Computed values

Y2ScGaAl2N6 [C2] was studied in PET-OMat-S (machine-learned potential) (remark: doubtful: the cell and its end members may not have kept one structure), where its energy of mixing from YScAlN3 and YGaAlN3 in the Imm2 structure equals 9.612 meV/atom.